Q: What does r²SCAN+rVV10 give for wz-GaN:Zn,Zr with 25% Zn and 25% Zr as percentages of all cation sites (stress-free, one Ga₂₄Zn₁₂Zr₁₂N₄₈ SQS, homogeneous ferroelectric reversal along the path through the layered-hexagonal nonpolar reference)?
A: The cell volume per cation at the saddle point is 24.11 Å³, the (c/a)_TS is 1.358 and the calculated band-gap energy (at the transition state) is 1.38 eV.

Task: estimate the ωB97M-V/C-PCM//B3LYP-D4 result for aqueous Si-O bond rupture in the Si(NH₂)(OH)₂-OSiH₃ cluster model of Si oxynitride with OH⁻ as the etching species (explicit solvation by 3 further H2O, 1 mol dm⁻³ etchant, by an associative mechanism) (remark: this method missed its lab check; the change with temperature is unreliable).
Answer: log₁₀(k_TST/s⁻¹) per bond (80 °C, [etchant] = 1 M) 5.7

Q: What does PBE0-D3(BJ)/SMD//B3LYP-D4 give for the aqueous oxidation of the Si-H bond of Si(GeH3)2(OH)-H (a cluster model of SiGe) by peracetic acid (3 further explicit waters, etchant at 1 mol/L, multistep oxidation) (remark: this method missed its lab check)?
A: The Gibbs free energy change from the separated reactants to the product complex at 25 °C is -421.4 kJ mol⁻¹.

Q: What does ωB97M-V/C-PCM//B3LYP-D4 give for aqueous Si–N bond cleavage in Si(NH₂)₂(OH)-NHSiH₃ (Si3N4 cluster model) by H2O with the assistance of H₃PO₄ (explicit solvation by 3 further H2O, 1 mol dm⁻³ etchant, by an associative mechanism) (remark: this method missed its lab check; the vibrations don't confirm a saddle)?
A: The ΔG_TS1 relative to the sum of the isolated reactants (Si–O bond making, T = 25 °C) is 24.2 kJ mol⁻¹.

Task: estimate the LAK ΔSCF on r²SCAN geometries result for a Ga atom (neighbours O at 1.90, 1.93, 1.93 and 1.98 Å; H at 1.68 Å; nearest metal Zn at 3.03 Å; 1.68 Å from the defect) at an O vacancy holding one H (charge -1; as H on metal; the missing O was bonded to 2 In and 1 Ga; nearest metals In at 1.4 Å, In at 2.1 Å, Ga at 2.7 Å, Ga at 3.2 Å and Zn at 3.2 Å) in low-density a-InGaZnO₄ (ρ = 5.53 g/cm³) (remark: not checked against measurements; a learned potential made the glass; it may ionize in a larger cell; metals trap two of the electrons, and in HSE06 such forms are almost never as stable as charge +1; without the cell's charged background, about 0.2 eV higher per unit of positive charge).
Answer: XPS chemical shift ΔE_b of the Ga 2p level relative to its mean in the defect-free film -0.47 eV

Task: estimate the ωB97X-D3(BJ) result for gaseous RhBr2⁻ (triplet, anion of: rhodium dibromide).
Answer: center-to-ligand Rh-Br separation 2.445 angstrom and Br–Rh–Br interatomic angle 180 deg

Q: What does r²SCAN+rVV10 give for wz-AlN:Zn,Hf with 8.33% Zn and 8.33% Hf as percentages of all cation sites ((0001) epitaxial film, +1% biaxial strain, alloy modeled by one Al₄₀Zn₄Hf₄N₄₈ SQS) (remark: not checked against measurements)?
A: The static dielectric constant in the c-plane, strain-clamped is 8.72 and the ε_33^S (static) is 11.63.

Task: estimate the PBEsol ΔSCF on r²SCAN+rVV10 geometries result for an F atom (bonded to Si of the surface; one of 3 alike) of reacted ClF3 (split into Cl (on Si) and 3 × F (on Si)) on Si(100)-(2×1), with one NH2 and one H on each dimer, and every NH2 on the same side of the row (coverage 0.85 per nm²) (remark: not checked against measurements; other products may be lower).
Answer: F 1s XPS chemical shift from gas-phase ClF₃ (reference averaged over its chemically distinct F atoms bonded to Cl) -3.91 eV